trigonal Al3PAsSb [P3m1] | DFT-r2SCAN | bulk modulus 71 GPa
alpha-cobalt(II) iodide | DFT-PBEsol (remark: not the ground state) | total magnetic moment per atom 0.93 μB/atom